Crystal & Space group & System & Functional & Frequency below which heat is carried in 100 nm grains (50%) [cm-1] & Frequency below which heat is carried in 100 nm grains (90%) [cm-1] \\
\hline
SmSnF7 & P21/c & at 300 K & r²SCAN & 44 & 157 \\